Computed values

Task: estimate the ωB97M-V/C-PCM//B3LYP-D4 result for the aqueous reaction H3FO6Si4 (SMILES F[Si]12O[SiH]3O[SiH](O[SiH](O3)O1)O2) + H2O → H5FO7Si4 (SMILES O[SiH]1O[SiH]2O[SiH](O1)O[Si](O)(F)O2) (undissociated molecules at 1 mol/L in pure water, no explicit solvent) (remark: checked against only a few measurements).
Answer: ΔG at 25 °C -60.2 kJ mol⁻¹

Q: What does r²SCAN give for an O atom (bonded to 1 In and 2 Ga; 2.73 Å from the defect) at interstitial H (charge +1; as a hydroxyl; nearest metals In at 2.5 Å, In at 2.7 Å, In at 2.7 Å, In at 2.9 Å and Ga at 2.9 Å) in amorphous In-Ga-Zn-O (In:Ga:Zn = 3:2:1) (remark: not checked against measurements; a learned potential made the glass; without the cell's charged background, about 0.2 eV higher per unit of positive charge; with the core hole its sign may differ)?
A: The initial-state O 1s core-level binding energy shift relative to the O average in the defect-free film is 0.31 eV and the initial-state O 1s core-level shift (CLS) from the same atom's binding energy in the pristine structure is 0.16 eV.